1. In5Ga3P5Sb3 (P1), Ru substituting for Ga (site 2 of 3), 1 in 6: DFT-HSE06 (remark: doubtful) total spin moment per cell 0.500 μ_B, highest spin magnetic moment among all atomic sites 0.361 μ_B